Computed values

compound & case & method & remark & result \\
\hline
the reaction COH* → CO* + H* on Al-terminated Al3Ti(110) & - & optB88-vdW//rev-vdW-DF2 & not checked against measurements & reaction energy relative to isolated adsorbed species, without coadsorbate interactions -0.78 eV \\
dissociation of adsorbed CH$_{3}$CHCH$_{2}$N(CH$_{3}$)CH$_{3}$ into CH$_{3}$N(CH$_{3}$)CH$_{2}$CHCH$_{2}$* and H* on Al-terminated θ-CuAl$_{2}$(001) & - & rev-vdW-DF2 & not checked against measurements & reaction energy relative to isolated adsorbed species, without coadsorbate interactions 0.43 eV \\
reaction Mo(PhMe)* → Mo(cyclo[C(CH2)CHCHCHCHCH])* + H* on Mo(110) & - & r²SCAN+rVV10//rev-vdW-DF2 & this method puts whole depositions too far uphill & reaction energy relative to isolated adsorbed species, without coadsorbate interactions -0.88 eV \\
surface step NH$_{2}$* + O* ⟶ NH* + OH* on CoSi$_{2}$(111) terminated by Si & - & r²SCAN+rVV10//rev-vdW-DF2 & not checked against measurements & reaction energy relative to isolated adsorbed species, without coadsorbate interactions 0.79 eV \\
surface reaction SiF(CH$_{3}$)$_{3}$_ads → Si(CH$_{3}$)$_{3}$_ads + F_ads on single-crystal Ru(0001) & - & rev-vdW-DF2 & not checked against measurements & reaction energy relative to isolated adsorbed species, without coadsorbate interactions 0.26 eV \\
reaction Ir(CH2CHCHCH2)(Cp)* + O* → Ir(CH2CHCCH2)(Cp)* + OH* on Ir(211) & - & RPBE//rev-vdW-DF2 & this method puts whole depositions too far uphill & reaction energy relative to isolated adsorbed species, without coadsorbate interactions -1.12 eV \\
bare (110) face of tungsten & reaction [S]* + AlCl3 → Cl* + [S]AlCl2* at a full inhibitor layer of butanethiol (bound by BuSH → C4H9* + S* + ½ H2; 2.7 per nm²), 1.48 nm² periodic slab model & optB88-vdW//r²SCAN+rVV10 & not checked against measurements & E(adsorbed products) − E(separated reactants) -0.88 eV; net reaction energy with reactants and products at infinite separation 3.65 eV \\
reaction Ti(CH3CH(CH3)O)2N* → Ti(CH3CH(CH3)O)2* + N* on N/Ti-terminated TiN(100) & - & r²SCAN+rVV10//rev-vdW-DF2 & this method puts whole depositions too far uphill & reaction energy relative to isolated adsorbed species, without coadsorbate interactions 2.73 eV \\
the reaction TaNI* + H* → TaN* + HI* on N-terminated ε-TaN(10-11) & - & rev-vdW-DF2 & this method puts whole depositions too far uphill & reaction energy relative to isolated adsorbed species, without coadsorbate interactions 2.44 eV \\
p-OSG (SiCOH) with 2 CH3 per 3 Si (cell composition Si$_{27}$C$_{18}$O$_{45}$H$_{54}$) & reaction Si-CH3 + HCl → Si-Cl + CH4 of one molecule with one Si-CH3 bond, attack on Si bonded to 3 O and 1 C, cleaving one typical 1.83 Å bond to C that carries 3 H and 1 Si, at 110°, 111° and 111° to that bond & rev-vdW-DF2 on r²SCAN+rVV10 geometries & the same calculation in r2SCAN+rVV10 missed its lab check on reaction energies; the glass is a bond-switching model & energy of reaction (referenced to the free gas and pristine glass, with the byproduct desorbed to the gas phase, negative when favorable) -0.85 eV \\
Si(111), with one Cl on each top Si atom & etch step Cl(g) → Cl (on the site's own Si), with the surface's Si-Si and Si-Si (the named bond) parted (the first reaction of Cl• near the Si-Si back bond of (*Si)2SiCl2; once the site has reacted with 1 Cl2), 1.15 nm² cell & r²SCAN+rVV10 & not checked against measurements; an adsorbed atom starts beneath the surface; includes the strain of a crowded layer; its electronic state is in doubt; without the halogen atom's spin-orbit coupling & ΔE$_{rxn}$ (separated reactants → product) -2.64 eV \\
bare (111) face of copper & reaction [C4H9S]* + Ru(tmm)(CO)3 → [C4H9S]Ru(tmm)(CO)2* + CO (Ru(tmm)(CO)3 = tricarbonyl(trimethylenemethane)ruthenium) at a full inhibitor layer of diethyl sulfide (bound by Et2S → C4H9S* + ½ H2; 2.7 per nm²), 1.48 nm² periodic slab model & rev-vdW-DF2//r²SCAN+rVV10 & not checked against measurements; the separated products may be too high & net reaction energy with reactants and products at infinite separation 0.89 eV \\
reaction Ni(Me-amd)2* → Ni(Me-amd)* + Me-amd* on Si-terminated NiSi2(111) & Me-amd: N,N'-dimethylacetamidinate & RPBE//rev-vdW-DF2 & this method puts whole depositions too far uphill & reaction energy relative to isolated adsorbed species, without coadsorbate interactions -1.32 eV \\
reaction HBr* → Br* + H* on Si-terminated C54-TiSi2(111) precovered with 18.4 Si per nm² & periodic surface cell of 1.36 square nanometres & RPBE//rev-vdW-DF2 & not checked against measurements; the surface itself rearranges; the layer rearranges into a lower form than its reference; an adsorbed state may be short-lived; the layer is metastable & reaction energy relative to isolated adsorbed species, without coadsorbate interactions -1.82 eV \\
otherwise clean Si(001)-2×1 & reaction F* + H* → HF(g) (recombinative desorption) at the two atoms of one dimer (Si-F and Ge-H), computational cell spanning 2.36 nm^2 & rev-vdW-DF2//r²SCAN+rVV10 & not checked against measurements & energy of reaction including desorption of the gaseous product 2.30 eV; reaction energy (to the adsorbed products, before desorption) 2.05 eV; energy of desorption of the volatile reaction product 0.25 eV \\
reaction CH3C(CH2)CH2* → tmm* + H* on Si-terminated tetragonal WSi2(112) & tmm: trimethylenemethane & optB88-vdW//rev-vdW-DF2 & not checked against measurements & reaction energy relative to isolated adsorbed species, without coadsorbate interactions -0.27 eV \\
scission of IrH(PF$_{3}$)* into Ir(PF$_{3}$)* and H* on the (011) face of IrSi terminated by Si (axes b < a < c) & - & RPBE//rev-vdW-DF2 & this method puts whole depositions too far uphill & reaction energy relative to isolated adsorbed species, without coadsorbate interactions 0.37 eV \\
surface step SiH$_{4}$* + F* ⟶ SiH$_{3}$* + HF* on NbSi$_{2}$(10$\bar{1}$2) terminated by Si & - & r²SCAN+rVV10//rev-vdW-DF2 & not checked against measurements & reaction energy relative to isolated adsorbed species, without coadsorbate interactions 1.10 eV \\
amorphous TiO$_{2}$ with 4.1×10¹⁴ OH/cm² & reaction [C2H5O]* + HfCl4 → Cl* + [C2H5O]HfCl3 at a full inhibitor layer of ethanol (bound by EtOH + OH* → C2H5O* + H2O; 4.1 per nm²), less one molecule per cell,, 1.46 nm² periodic slab model & rev-vdW-DF2//r²SCAN+rVV10 & not checked against measurements; one patch of a glass that a learned potential made & net reaction energy with reactants and products at infinite separation -0.12 eV \\
the reaction cyclo[CH2CH2CHCHCH]* → CpH* + H* on Si-terminated MnP-type RhSi(011) (axes b < a < c) & - & optB88-vdW//rev-vdW-DF2 & not checked against measurements & reaction energy relative to isolated adsorbed species, without coadsorbate interactions -0.11 eV \\
the reaction CH3CC* → CH2CC* + H* on Co/Si-terminated CoSi(100) & - & RPBE//rev-vdW-DF2 & not checked against measurements & reaction energy relative to isolated adsorbed species, without coadsorbate interactions 0.86 eV \\
dissociation of adsorbed SiCl$_{2}$SiCl$_{3}$ into adsorbed SiCl$_{3}$ and SiCl$_{2}$ on the Si-terminated Mo$_{3}$Si(110) surface & - & RPBE//rev-vdW-DF2 & not checked against measurements & reaction energy relative to isolated adsorbed species, without coadsorbate interactions -0.62 eV \\
amorphous Si3N4 with 4.3 NH2 and 4.3 NH per nm², carrying the product of N-H* + Ru(C6H6)(chd) → N-Ru(C6H6)(chd·H)* & reaction Ru(C6H6)(chd·H)* + H2 → Ru(chd·H)(H2)* + C6H6 (with the co-reactant's H-H bond parted), 1.16 nm² periodic slab model & r²SCAN+rVV10 & not checked against measurements; its edge-sharing tetrahedra may be unusually reactive; one patch of a glass that a learned potential made; the precursor's own reaction is doubtful; the slab has a lower form & E(adsorbed products) − E(separated reactants) -0.52 eV; net reaction energy with reactants and products at infinite separation 0.47 eV; ΔE$_{des}$ (gaseous product) 0.99 eV \\
the reaction AlCl2* + CoCl2* → AlCl3* + CoCl* on Al/Co-terminated CoAl(110) & - & rev-vdW-DF2 & this method puts whole depositions too far uphill; the program warned about an electronic state & reaction energy relative to isolated adsorbed species, without coadsorbate interactions -0.14 eV \\